1. third intermediate in the aqueous cleavage of the Si-O bond of Si(OH)2-O in the ring Si(OH)2O(SiH2O) (a cluster model of strained SiO2) by OH⁻, 3 further explicit waters, etchant at 1 mol/L, associative path; at this point: adduct: ωB97M-V/SMD//B3LYP-D4 Si-O Wiberg bond order (bond to the leaving group) 0.44, q_IAO(central Si) 1.85 e, q_IAO(leaving O) -1.09 e
2. a-Si3N4 with 4.3 NH2/nm² and 4.3 NH/nm², reaction [C5H8O2]H* + RuO4 → [C5H8O2]ORuO2(OH)* at a full inhibitor layer of pivalic acid (bound by tBuCOOH + NH2* → C5H9O2* + NH3; 3.4 per nm²), slab cell with a surface area of 1.16 nm²: r²SCAN+rVV10 (remark: not checked against measurements; an unconfirmed saddle; its edge-sharing tetrahedra may be unusually reactive; its electronic state is in doubt; one patch of a glass that a learned potential made; the slab has a lower form) activation barrier from the adsorbed state 1.27 eV
3. zinc-blende InAs (space group F-43m), Ga on In's site, neutral: r2SCAN off-center displacement of Ga 0.00 Å
4. one added water molecule (whole or as two hydroxyls) in amorphous Ga-Zn oxide (Ga:Zn = 1:5): HSE06 (relaxed in HSE06) (remark: a learned potential made the glass; not checked against measurements, and a related check on crystals missed) standard deviation over sites beside voids of the energy as two hydroxyls less that as the whole molecule 0.51 eV
5. V_O containing one H in amorphous In_3Ga_1Zn_1O_x, total charge +1, r(Ga–H) = 1.58 Å, r(H···O) = 2.61 Å to the nearest O: r2SCAN (remark: a learned potential made the glass; this method's wavenumbers just missed their lab check) highest hydrogen mode frequency, harmonic 1769 cm⁻¹, q_Bader(H) -0.41 e
6. amorphous oxide with a metal composition of In:Ga:Zn = 2:2:1, O atom (bonded to 1 In, 1 Ga and 1 Zn at 1.88 to 2.08 Å), defect-free quenched configuration #1: HSE06 on r²SCAN geometries (remark: such values missed their lab check; a learned potential made the glass) NQCC C_Q for ¹⁷O 3.65 MHz
7. substitutional Cl on the Sc site at the Σ5 (210)[001] symmetric tilt grain boundary in L1₂-ordered Al3Sc, one solute per 1.12 nm² of boundary area: PBEsol (remark: not checked against measurements) solute-induced change in the work of separation per solute atom in the Rice-Wang model, lowest-energy site on either fracture surface (negative = embrittling) -2.70 eV
8. clean TiN(100), tricarbonyl(1,3-cyclohexadiene)ruthenium adsorbed on a full inhibitor layer of pyridine (bound by pyridine → C5H4N* + ½ H2; 4.5 per nm²), A = 1.78 nm², P = 10 Pa: transition-state theory on rev-vdW-DF2//r²SCAN+rVV10 (remark: not checked against measurements; its electronic state is in doubt; with estimated vibrations) common logarithm of the fraction of sites occupied by the intact molecule at equilibrium at 250 °C, disregarding reactions -10.6
9. alpha-quartz silicon dioxide, oxygen-oxygen pair (O_{i}–O_{i}), charge -2, C1 symmetry, atom: the other of the defect's two O, with 1 O and 1 Si as neighbours: r2SCAN (remark: further local modes may be missing) single-atom spring constant k_max along the stiffest direction with all other atoms clamped 29.9 eV/Å², self-force constant along the middle principal axis with the rest of the lattice frozen 21.9 eV/Å², self-force constant along the softest principal axis with the rest of the lattice frozen 8.61 eV/Å²
10. HfSiO4 (hafnium orthosilicate) (space group I4_1/amd), nitrogen-for-oxygen substitution, charge -1, Cs symmetry, atom: the defect's N, with 1 Si and 2 Hf as neighbours: r2SCAN single-atom spring constant k_max along the stiffest direction with all other atoms clamped 52.9 eV/Å², self-force constant along the middle principal axis with the rest of the lattice frozen 18.4 eV/Å², self-force constant along the softest principal axis with the rest of the lattice frozen 6.66 eV/Å²
11. F-terminated β-Ga2O3(010) (11.6 F/nm²), reaction Ga* + 3 F* + 3 Al(CH3)3(g) → Ga vacancy + Ga(CH3)3(g) + 3 AlF(CH3)2(g) at a top Ga atom (originally bonded to 3 F and 2 O), A = 1.37 nm² per surface cell: r²SCAN+rVV10 (remark: this method missed its lab check on which materials etch; the surface is metastable, as it has a lower form) overall reaction energy per removed atom 1.49 eV
12. near-interface V_O at Si(001)/SiO2, interface model 2, 1.4 Å into the Si from interface 1, total charge 0, reaction: Si-Si + NH3 → Si-NH2 + H-Si: r²SCAN + harmonic transition-state theory (remark: one path at one site in one model; the bonds that change differ from those named; may include a change elsewhere in the stack; only H's modes are counted, with one too many at the saddle; no tunnelling; not checked against measurements) hydrogen-to-deuterium isotope effect on the forward reaction rate at 125 °C 4.0, hydrogen-to-deuterium isotope effect on the forward reaction rate at 400 °C 2.0, deuterium kinetic isotope effect (k_H/k_D) for the backward reaction at 125 °C 1.5, deuterium kinetic isotope effect (k_H/k_D) for the backward reaction at 400 °C 1.2
13. Ge(100)-(2×1) with each dimer carrying OH on one atom and H on the other, OH always on the same side of the row, reaction O-H* + HfCl4 → O-HfCl3* + HCl (first ligand exchange), lateral cell area of 1.28 nm²: ωB97M-V//r²SCAN+rVV10 (remark: not checked against measurements) adsorption energy of the reactant before it reacts (negative values mean binding) -1.87 eV, reaction energy with both reactants and products at infinite separation -0.87 eV, reaction energy from separated reactants to adsorbed products, before desorption -0.96 eV, product desorption energy 0.09 eV
14. the fcc Cu(111) / C11b Re2Al(103) junction, listed from the bottom up, matched at 18:5 surface cells, strained by up to 1.5%, each crystal's close-packed rows turned from the last one's by 3°: PBEsol (remark: the same calculation in r2SCAN missed its lab check; an idealized interface) work of adhesion between the lower Cu and the upper Re2Al 3.69 J/m2
15. CeO2 (cerium(IV) oxide) (space group Fm-3m), C1 (fluorite) structure, fully relaxed tensile deformation in the [111] direction: RPBE true axial stress σ_t under 15% tensile strain 6.69 GPa
16. bare anatase TiO2(101), ordered monolayer of the sulfonic acid C6H6O3S (R-SO3H → RSO3* + H*, R = phenyl, H* on a surface anion), 5.17 molecules per nm², 2 per cell: BEEF-vdW on rev-vdW-DF2 geometries (remark: this kind of calculation missed its lab check; such changes were mostly too negative) ΔΦ (vacuum level shift, no band bending) -1.27 eV
17. an isolated pair of neutral C and Nb atoms, lowest electronic state found, spin-unrestricted: scalar-relativistic ωB97M-V (remark: unlike r2SCAN's) 2M_S at R = 0.3 Å 1, 2M_S at R = 0.35 Å 1, 2M_S at R = 0.4 Å 1, 2M_S at R = 0.45 Å 1, 2M_S at R = 0.5 Å 1
18. Hf(NH2)Cl3 on Hf/N-terminated HfN(100): rev-vdW-DF2 (remark: the program warned about an electronic state) shortest interfacial Hf–N bond, adsorbate Hf to surface N 2.10 Å, nearest-neighbor distance from adsorbate Hf to surface Hf 3.15 Å, shortest interfacial Cl–Hf bond, adsorbate Cl to surface Hf 2.63 Å, shortest interfacial N–Hf bond, adsorbate N to surface Hf 2.30 Å, maximum Hf-Cl bond length within the adsorbate 2.53 Å, Hf–N bond distance in the adsorbate 2.19 Å
19. pair of neutral Si and Cs atoms in vacuum, lowest electronic state found, relative to the separated-atom limit: scalar-relativistic r²SCAN (remark: not checked against measurements) interatomic potential at 0.25 Å 8085.4 eV, interatomic potential at 0.3 Å 5392.9 eV, interatomic potential at 0.35 Å 3696.1 eV, interatomic potential at 0.4 Å 2593.6 eV, interatomic potential at 0.45 Å 1880.8 eV, interatomic potential at 0.5 Å 1408.2 eV
20. Mo impurity at the Σ7 (21-30)[0001] symmetric tilt grain boundary in hexagonal close-packed Ru, solute swapped for a Ru atom 1.1 Å from the plane of the boundary, one per 0.61 nm² of boundary area: r2SCAN (remark: this method missed its lab check) segregation energy ΔE_seg from a bulk Ru substitutional site (negative if bound) -0.26 eV
21. amorphous oxide with a metal composition of In:Ga:Zn = 1:3:2, O atom (of a hydroxyl; neighbours Zn at 2.13 Å (which has 4 O), In at 2.24 Å (5 O), In at 2.31 Å (5 O); H at 0.974 Å; 0.97 Å from the defect) at interstitial H (charge -1; as a hydroxyl; nearest metals Zn at 2.6 Å, In at 2.6 Å, In at 2.7 Å, Ga at 3.0 Å and Ga at 3.1 Å): LAK on r²SCAN geometries (remark: such values missed their lab check; a learned potential made the glass; metals trap two of the electrons, and in HSE06 such forms are almost never as stable as charge +1) NQCC C_Q for ¹⁷O -6.00 MHz, quadrupolar asymmetry parameter η_Q 0.14
22. clean m-ZrO2(-111), surface Zr atom (bonded to H and 6 O; 1.3 Å below the adsorbate-free surface's top heavy atom) beside reacted SiHMe3 (split into C3H9Si (on O) and H (on Zr)), θ = 0.75 nm⁻²: HSE06 ΔSCF on r²SCAN+rVV10 geometries (remark: its lab check passed, but had no case like this; its calibration, in a metal, may not carry over; other products may be lower; less sure for a transition metal in a compound) Zr 3d5/2 core-electron binding energy (CEBE) from the adsorbate-free substrate's vacuum level on a scale anchored to one measured line 186.41 eV
23. gas-phase oxidative addition Rh(EtCp) + SiH2Cl2 → Rh(SiH2Cl)(EtCp)Cl: ωB97X-D3(BJ) ΔS_r(T = 298 K, P = 1 bar) -187.4 J/(mol K), ΔZPE of reaction 6.3 kJ mol⁻¹
24. cubic SrTiO3 (space group Pm-3m), Pb on Sr's site, with the pure elements as reservoirs: r²SCAN with HSE06 band edges (remark: not checked against measurements) formation energy with the Fermi level at midgap 4.66 eV, thermodynamically stable charge state at E_F = E_VBM + E_g/2 0.00 e
25. SiI2 on CsCl-type RuSi(110) terminated by both Ru and Si: optB88-vdW//rev-vdW-DF2 (remark: the same calculation in rev-vdW-DF2 missed its lab check on binding energies; some starts fell apart, so it may be short-lived) ΔG_ads (harmonic approximation, 200 °C, 10 Pa) -1.31 eV, ΔG_ads (harmonic approximation, 300 °C, 10 Pa) -1.05 eV, ΔG_ads (harmonic approximation, 400 °C, 10 Pa) -0.79 eV
26. gas-phase reaction WF3 → WF2 + F: a collision-limit estimate on r²SCAN-D4//PBE0-D3(BJ) (remark: not checked against measurements; spin-orbit coupling is treated only roughly; a ground state's spin is unsure) upper-bound log10 k(p→∞) at 200 °C, with k in s⁻¹ -47.8, upper-bound log10 k(p→∞) at 300 °C, with k in s⁻¹ -36.8, upper-bound log10 k(p→∞) at 400 °C, with k in s⁻¹ -29.0
27. gas-phase reaction MoEt4 → MoEt3 + Et: a collision-limit estimate on CCSD(T)//PBE0-D3(BJ) (remark: not checked against measurements) upper-bound log10 k(p→∞) at 200 °C, with k in s⁻¹ -7.0, upper-bound log10 k(p→∞) at 300 °C, with k in s⁻¹ -2.2, upper-bound log10 k(p→∞) at 400 °C, with k in s⁻¹ 1.1
28. HfO2:Ba (Pca2₁, 3.12% cation-site substitution, 1.56% of O sites vacant for charge balance), (001) layer biaxially strained by -3%, one Hf31BaO63 quasirandom cell, no configurational averaging: r²SCAN+rVV10 mean BEC of Ba 2.90 e, mean BEC of Hf 5.19 e, mean BEC of O -2.60 e
29. L10 silver antimony telluride, relaxed using the r2SCAN functional: r²SCAN + Boltzmann transport with a constant mean free path (remark: this method missed its lab check; without dispersion, so weakly bound layers or chains may lie too far apart; the lattice has imaginary phonons at 295 K in one or more functionals; the mean Hall coefficient's sign depends on the scattering that is assumed; may not be converged; the bands' parts of the mean Hall coefficient nearly cancel, so unequal scattering could change even its sign) ordinary Hall coefficient R_0 at 295 K in a weak field parallel to a (negative for electron-like carriers) 1.05 ×10⁻¹⁰ m³/C, low-field ordinary R_H (295 K, H ∥ c) -0.187 ×10⁻¹⁰ m³/C, ordinary R_H at 295 K (low-field limit, directional average, negative if electron-like) 0.639 ×10⁻¹⁰ m³/C
30. coherently strained Pb on W(100): RPBE (remark: the same calculation in r2SCAN+rVV10 missed its lab check on wetting; a layer relaxed to another structure in this method) ΔE_f (ML 3) per atom vs. unstrained bulk metal 0.17 eV, ΔE_bury per atom (first ML beneath one substrate layer) 4.37 eV
31. amorphous oxide with a metal composition of In:Ga:Zn = 1:2:1, O atom (bonded to 2 In and 2 Ga; to 1 In and 2 Ga without the defect; 3.54 Å from the defect) at interstitial H (charge -1; as a hydroxyl; nearest metals Ga at 2.3 Å, In at 2.4 Å, Ga at 2.6 Å, Zn at 2.6 Å and In at 2.6 Å): LAK on r²SCAN geometries (remark: such values missed their lab check; a learned potential made the glass; metals trap two of the electrons, and in HSE06 such forms are almost never as stable as charge +1; includes a lasting rearrangement of the glass) NQCC C_Q for ¹⁷O -3.31 MHz
32. Al (aluminum) (space group Fm-3m), step along [011] on the (100) surface, 10-fold coordinated Al atom (neighbors within 3.41 Å) on the stepped (11 -1 1) surface with 15.6 Å wide terraces and unreconstructed single-layer steps: PBEsol displacement Δz from the ideal bulk site along the outward normal of the vicinal surface 0.10 Å, mean bond strain with respect to the bulk crystal 0.8 %